Compound, Symmetry, Case, Method, Remark, Result
ordered Sn0.25Ge0.375Si0.375, Cm, "As_Si center (next to 2 Ge, 1 Si and 1 Sn), 8.33% As doping", DFT-PBE, -, lattice constant a 13.82 Å; lattice constant b 4.107 Å; lattice constant c 7.288 Å; mean distance from the doped site to its 4 nearest neighbours 2.636 Å; change in volume per atom 0.792 %
TiTaAl2, Pmmm, "Hf_Ta center, 1 out of 8", DFT-PBEsol, -, lattice constant a 2.822 Å; lattice constant b 4.073 Å; lattice constant c 5.623 Å; mean distance from the doped site to its 12 nearest neighbours 2.870 Å; change in volume per atom 0.765 %
ScFeO3, R32, "Pt_Sc center, 1 out of 8", DFT-PBE, not the ground state, lattice constant a 5.245 Å; lattice constant c 14.17 Å; mean distance from the doped site to its 6 nearest neighbours 2.052 Å; change in volume per atom -0.237 %
Cd2ZnS2Se, Imm2, "P substituting for Se, 1 in 5", DFT-PBEsol, -, lattice constant a 4.040 Å; lattice constant b 12.07 Å; lattice constant c 5.788 Å; mean distance from the doped site to its 4 nearest neighbours 2.397 Å; change in volume per atom -0.939 %
BaTlSiH, P3m1, -, DFT-PBEsol, -, lattice constant a 4.518 Å; lattice constant c 5.234 Å
In6P5As, R3, -, DFT-PBE, -, lattice constant a 7.330 Å; lattice constant c 20.84 Å; density 4.719 g/cm³; mean distance to the nearest neighbour 2.586 Å; mean distance from In to its 4 nearest neighbours 2.596 Å
TaSi4C5, P3m1, "P substituting for Si (site 1 of 4), 1 in 16", DFT (r2SCAN), -, lattice constant a 3.112 Å; lattice constant c 13.17 Å; mean distance from the doped site to its 4 nearest neighbours 1.815 Å; change in volume per atom -0.551 %
CaCr2O4 (calcium chromite), I4_1/amd, "Pt_Cr center, 1 out of 8", DFT-PBEsol, -, lattice constant a 6.043 Å; lattice constant c 9.015 Å; mean distance from the doped site to its 6 nearest neighbours 2.316 Å; change in volume per atom 1.606 %
HfNbIr2O8, C2/m, "N_O center (next to 1 Hf and 2 Ir), 6.25% N doping", DFT-PBE, -, lattice constant a 9.407 Å; lattice constant b 6.385 Å; lattice constant c 4.694 Å; mean distance from the doped site to its 3 nearest neighbours 2.026 Å; change in volume per atom 0.371 %
marcasite-type ruthenium diantimonide, Pnnm, "Cu_Ru center, 1 out of 8", DFT-PBE, -, lattice constant a 5.987 Å; lattice constant b 6.733 Å; lattice constant c 3.285 Å; mean distance from the doped site to its 6 nearest neighbours 2.701 Å; change in volume per atom 0.978 %
Mo6RuNi, Pm-3, "Mn substituting for Ni, 1 in 4", DFT-PBEsol, -, lattice constant a 4.885 Å; mean distance from the doped site to its 12 nearest neighbours 2.731 Å; change in volume per atom 0.208 %
ordered Hf0.5Zr0.5SiO4, I-4m2, "Ga_Si center (site 1 of 2), 1 out of 6", DFT-PBE, -, lattice constant a 6.661 Å; lattice constant c 6.117 Å; mean distance from the doped site to its 4 nearest neighbours 1.813 Å; change in volume per atom 2.025 %